PBEsol ΔSCF on r2SCAN+rVV10 geometries gives a Ga atom (in C4H10Ga; bonded to 2 C, and to 2 Cl of the surface) of reacted GaEt3 (split into C4H10ClGa (with Cl from the slab, on Cl) and C2H5 (on Ge)) on (2×1)-reconstructed Si₀.₅Ge₀.₅(100) with each dimer atom capped by a single Cl (at a coverage of 0.82/nm²) (remark: its lab check passed, but had no case like this; one random arrangement of the alloy; its calibration, in a metal, may not carry over; other products may be lower) a Ga 2p3/2 core ionization energy (relative to the vacuum level of the surface with no adsorbate, calibrated using one experimental peak) of 1122.60 eV.